DFT results

Compound	Space group	Theory	Inverse screening length [Å⁻¹]
Na2BeSe2	#72	a fit to the RPA's screening (on r²SCAN's bands)	1.16
ZnAl3ZrN5	#4	a fit to the RPA's screening (on r²SCAN's bands)	1.38
LiVO3	Cc	a fit to the RPA's screening (on r²SCAN's bands)	1.24
LiCu2VSe4	#111	a fit to the RPA's screening (on r²SCAN's bands)	1.18
AlN	#55	a fit to the RPA's screening (on r²SCAN's bands)	1.38
Si2(CN2)N2	#41	a fit to the RPA's screening (on r²SCAN's bands)	1.30
Sr5P3H	P63/mcm	a fit to the RPA's screening (on r²SCAN's bands)	1.21
HfTiNb2O6N2	P-1	a fit to the RPA's screening (on r²SCAN's bands)	1.46